Compound, System, Functional, Remark, Segregation energy from substitutional solution in bulk aluminum (negative when the solute is bound) [eV]
magnesium impurity at the CSL Σ5 (310)[001] symmetric tilt boundary in fcc aluminum, "solute swapped for an Al atom 2.4 Å from the plane of the boundary, one per 1.01 nm² of boundary area", DFT (r2SCAN), this method missed its lab check, -0.05